Calculated properties

compound; space group; case; lab value; method; remark; heat of formation [eV per atom]
K6OSe2; #164; -; -; AM05; -; -1.02
Ti3Ta; #59; -; -; PET-OMAD-S (machine-learned potential); doubtful: it relaxed to a cell whose proportions differ from the given one's by over 8%; 0.04
Hg2OTe; #122; -; -; PBEsol; -; -0.17
Sc4CuAuZnAl; #160; superlattice with 1/1 periodicity; -; PBEsol; -; -0.47
MgCo2Zn3Si2; #156; -; -; PBEsol; -; -0.29
Ba2CPNIBr; Cm; 1 + 1 superlattice; -; LDA; -; -1.41
BaSrNi2Zn2Ge4; #21; -; -; PBEsol; -; -0.43
ScAlTe2; #164; superlattice with 4/4 periodicity; -; LDA; -; -0.76
CsAgCdSe2; I-4m2; -; -; MACE-MPA-0+D3(BJ) (machine-learned potential); -; -0.71
TiPd2Al; #194; -; -; LDA; doubtful: it includes the strain energy of another functional's geometry; -0.70
OsRuAl4; #14; superlattice with 2/2 periodicity; -; HSE06; -; -0.66
B1 indium mononitride; -; -; InN (wurtzite, P63mc): formation enthalpy = -0.0997 eV/atom (298 K); r²SCAN; -; 0.07
alpha-NbPd3; -; -; -; BLYP; doubtful: it includes the strain energy of another functional's geometry; -0.35
indium orthoniobate; #63; -; -; PBEsol; -; -2.20
NbVC2; #47; superlattice with 3/3 periodicity; -; SevenNet-l3i5 (machine-learned potential); -; -0.46
ScCu2Ag2Sn; #115; superlattice with 2/2 periodicity; -; r²SCAN; -; -0.10